First-principles data

## GaSb in F-43m, S on Sb's site at the Sb core of the 30° Shockley partial, Burgers vector 1/6⟨112⟩, line along ⟨110⟩, glide plane (111), core structure: glide set, with its core atoms paired along the line, one defect per 17.3 Å of line
r2SCAN meta-GGA results
d_min(S–X) in bulk, X = any neighboring atom, charge state +1: 2.54 Å
Löwdin partial charge of S in the bulk for the +1 charge state: -0.11 e

## Si in Fd-3m, S on Si's site at the Frank partial of interstitial type, Burgers vector 1/3⟨111⟩, line along ⟨110⟩, fault plane (111), core structure: 5/7 ring, with every atom fourfold, one defect per 15.4 Å of line
r2SCAN meta-GGA results
d_min(S–X) in bulk, X = any neighboring atom, charge state +1: 2.44 Å
Löwdin partial charge of S in the bulk for the +1 charge state: -0.08 e
Hirshfeld moment on the S atom in the bulk crystal (q = +1): 0.06 μB